Computed values

Co3Ru (space group P-6m2) | DFT-r2SCAN | B<sub>0</sub> 241 GPa